Calculated properties

DFT (r2SCAN) predicts that BaCaAg17 (R3m) has an electrons per atom (filled shells, Ba 5p) of 6.0, a band centre from the Fermi level (filled shells, Ba 5p) of -13.98 eV, an electrons per atom (filled shells, Ag 4d) of 9.9 and a band centre from the Fermi level (filled shells, Ag 4d) of -4.84 eV.
DFT (r2SCAN) gives Ni5PdZn6 (Cmmm) a resistivity times mean free path along worst axis of 15.1 ×10⁻¹⁶ Ω m².
hybrid DFT (HSE06) predicts that KLiCuF6 (C2/m) has a calculated least direct gap of 1.06 eV.
DFT (r2SCAN) predicts that HfSi2Zr2 (P4/mbm) has a states at the Fermi level of 0.72 per eV per atom.
DFT (r2SCAN) gives GaInMg5 (P4/mmm) a mean Bader basin volume (Mg) of 11.9 Å³, a mean Bader basin volume (In) of 48.6 Å³ and a mean Bader basin volume (Ga) of 48.8 Å³.
DFT (r2SCAN) gives Cd2O3Rb2 (P21/c) an electrons per atom (filled shells, Rb 4p) of 6.0, a band centre from the valence band top (filled shells, Rb 4p) of -10.23 eV, an electrons per atom (filled shells, Cd 4d) of 9.9, a band centre from the valence band top (filled shells, Cd 4d) of -6.78 eV, an electrons per atom (filled shells, O 2p) of 5.3 and a band centre from the valence band top (filled shells, O 2p) of -1.32 eV.
r2SCAN+rVV10 gives bismuth pentafluoride (C2/c) a calculated least direct gap with spin-orbit coupling of 2.89 eV.
DFT (r2SCAN) predicts that TiPd12Bi3 (P4/mmm) has a formation energy of -0.32 eV per atom.